crystal, system, functional, remark, Arrhenius activation energy of the reaction from the adsorbed state (250 °C) [eV], log10 of the rate constant of the reaction from the adsorbed state in s⁻¹ (250 °C), log10 of the reverse rate constant in s⁻¹ (250 °C), log10 of the reaction probability per collision (250 °C)
bare Mo(110), "reaction Mo(PhEt)2 → C16H19Mo* + H* (by C-H scission; Mo(PhEt)2 = bis(ethylbenzene)molybdenum) at a full inhibitor layer of acetylacetone (enol) (bound by Hacac → C5H7O2* + ½ H2; 3.3 per nm²), less one molecule per cell,, 1.54 nm² cell, gas at 10 Pa", transition-state theory on optB88-vdW//r²SCAN+rVV10, not checked against measurements; with estimated vibrations, 0.72, 5.5, 1.8, -3.3